* InCu<sub>4</sub>Ge (P-6m2): PET-MAD-S 1.6 (machine-learned potential) minimum optical phonon frequency ω<sub>min</sub> at the Γ point (imaginary modes negative) -71.33 cm-1
* GaBPSb (Pmm2): PBEsol minimum optical phonon frequency ω<sub>min</sub> at the Γ point (imaginary modes negative) 98.54 cm-1